{"compound": "ordered Hf0.75Ti0.25C", "space_group": "Pm-3m, #221", "method": "PBEsol", "density of states within about 0.4 eV of the Fermi level [states/eV per atom]": 0.149}
{"compound": "ZrTiSn2Se8", "space_group": "P2/m, #10", "method": "PBE", "density of states within about 0.4 eV of the Fermi level [states/eV per atom]": 0.315}
{"compound": "Ti2HfCN2", "space_group": "P3m1", "system": "W substituting for Hf, 1 in 4", "method": "r2SCAN", "density of states within about 0.4 eV of the Fermi level [states/eV per atom]": 0.364}
{"compound": "AgAlSb4O12", "space_group": "P2/m, #10", "system": "Sn_Sb (site 2 of 2), 12.5% Sn substitution", "method": "PBEsol", "density of states within about 0.4 eV of the Fermi level [states/eV per atom]": 0.126}